First-principles data

LaSc$_{2}$Al$_{2}$ [P4/mbm], (100) surface, d$_{slab}$ = 4.3 Å
functional: HSE06
remark: doubtful: it includes the strain energy of another functional's geometry
E$_{surf}$: 1.36 J m⁻²

SrCaTi$_{2}$O$_{6}$ [I$\bar{4}$2m], (100) surface, d$_{slab}$ = 8.1 Å
functional: PBEsol
E$_{surf}$: 1.07 J m⁻²

AgSbS [Pnma], (100) surface, d$_{slab}$ = 18.5 Å
functional: PBEsol
E$_{surf}$: 0.27 J m⁻²

Sr3PdCu [P21/m], (010) surface, 8.3 Å film
functional: r2SCAN+rVV10
E$_{surf}$: 0.76 J m⁻²

Sc6As2S [C2/m], (110) surface, 14.1 Å film
functional: r²SCAN
E$_{surf}$: 1.49 J m⁻²

CrMn$_{2}$Ni [P4/mmm], (110) surface, d$_{slab}$ = 8.2 Å
functional: r²SCAN
remark: doubtful: it includes the strain energy of another functional's geometry
E$_{surf}$: 1.71 J m⁻²

V$_{2}$Al$_{3}$ [P4/m], (100) surface, d$_{slab}$ = 9.0 Å
functional: HSE06
remark: doubtful: it includes the strain energy of another functional's geometry
E$_{surf}$: 2.25 J m⁻²

Hf$_{3}$ZrBi$_{2}$As$_{2}$ [P3m1], (11$\bar{2}$0) surface, d$_{slab}$ = 9.8 Å
functional: WC
remark: doubtful: it includes the strain energy of another functional's geometry
E$_{surf}$: 1.56 J m⁻²

Pd$_{7}$CuAs$_{2}$ [I4/mmm], (100) surface, d$_{slab}$ = 7.9 Å
functional: optB88-vdW
remark: doubtful: it includes the strain energy of another functional's geometry
E$_{surf}$: 1.33 J m⁻²

Ti5Nb [Amm2], (010) surface, 9.8 Å film
functional: r2SCAN+SOC
remark: doubtful: it includes the strain energy of another functional's geometry
E$_{surf}$: 1.98 J m⁻²

TiNbMoZn [P4mm], (110) surface, d$_{slab}$ = 9.2 Å
functional: r²SCAN
E$_{surf}$: 2.21 J m⁻²

CaMgNi$_{2}$In$_{4}$ [Amm2], (010) surface, d$_{slab}$ = 10.5 Å
functional: PET-OMat-S (machine-learned potential)
E$_{surf}$: 0.84 J m⁻²

Zr$_{2}$RhAu$_{6}$ [C2/m], (001) surface, d$_{slab}$ = 12.5 Å
functional: PBEsol
E$_{surf}$: 1.73 J m⁻²

BaLaTe2 [R-3m], (10-10) surface, 8.0 Å film
functional: r2SCAN+SOC
remark: doubtful: it includes the strain energy of another functional's geometry
E$_{surf}$: 0.78 J m⁻²

SrCF [C2/m], (010) surface, d$_{slab}$ = 8.1 Å
functional: HSEsol
remark: doubtful: it includes the strain energy of another functional's geometry
E$_{surf}$: 0.66 J m⁻²

MnPt$_{4}$Ni$_{5}$ [P4/m], (110) surface, d$_{slab}$ = 8.4 Å
functional: vdW-DF-cx
remark: doubtful: it includes the strain energy of another functional's geometry
E$_{surf}$: 3.12 J m⁻²

SrInP [P4/nmm], (100) surface, d$_{slab}$ = 4.3 Å
functional: PET-OMat-S (machine-learned potential)
E$_{surf}$: 0.60 J m⁻²

TiCoSn [Pnma], (100) surface, 12.4 Å film
functional: SevenNet-l3i5 (machine-learned potential)
E$_{surf}$: 1.44 J m⁻²

UB$_{12}$ [Fm$\bar{3}$m], (001) surface, d$_{slab}$ = 3.7 Å
functional: r2SCAN+rVV10
E$_{surf}$: 4.19 J m⁻²

Pd$_{4}$AuSn [C2/m], (110) surface, d$_{slab}$ = 3.6 Å
functional: PBEsol
E$_{surf}$: 1.69 J m⁻²

V-phase Sc$_{2}$AlSi$_{2}$, (100) surface, d$_{slab}$ = 19.6 Å
functional: PBEsol
E$_{surf}$: 1.65 J m⁻²

PtSbSe [P2$_{1}$3], (001) surface, d$_{slab}$ = 6.3 Å
functional: PBEsol
E$_{surf}$: 0.65 J m⁻²

HfZrZn$_{4}$ [Immm], (100) surface, d$_{slab}$ = 4.3 Å
functional: HISS
remark: doubtful: it includes the strain energy of another functional's geometry
E$_{surf}$: 1.65 J m⁻²

HfMoSi [P$\bar{6}$2m], (10$\bar{1}$0) surface, d$_{slab}$ = 12.1 Å
functional: HSEsol
remark: doubtful: it includes the strain energy of another functional's geometry
E$_{surf}$: 2.67 J m⁻²

VCoNi2Si5 [Imm2], (010) surface, 7.6 Å film
functional: TM
remark: doubtful: it includes the strain energy of another functional's geometry
E$_{surf}$: 2.06 J m⁻²

Pd$_{5}$Ge [C2/m], (110) surface, d$_{slab}$ = 4.4 Å
functional: PBEsol
E$_{surf}$: 1.58 J m⁻²

B2 VRu, (110) surface, d$_{slab}$ = 6.3 Å
functional: r²SCAN
E$_{surf}$: 2.49 J m⁻²

SrZnAsF [P4/nmm], (100) surface, d$_{slab}$ = 6.1 Å
functional: vdW-DF-C09
remark: doubtful: it includes the strain energy of another functional's geometry
E$_{surf}$: 1.05 J m⁻²

Hg$_{2}$SiS$_{4}$ [I$\bar{4}$2m], (101) surface, d$_{slab}$ = 5.0 Å
functional: PBEsol
E$_{surf}$: 0.14 J m⁻²

matlockite-type BaFCl [P4/nmm], (100) surface, d$_{slab}$ = 10.9 Å
functional: PBEsol
E$_{surf}$: 0.47 J m⁻²

Ti$_{4}$MoN$_{4}$ [I4/m], (100) surface, d$_{slab}$ = 13.2 Å
functional: r²SCAN
E$_{surf}$: 2.42 J m⁻²

SrGaBi [Pnma], (110) surface, d$_{slab}$ = 8.4 Å
functional: MACE-MPA-0 (machine-learned potential)
E$_{surf}$: 0.47 J m⁻²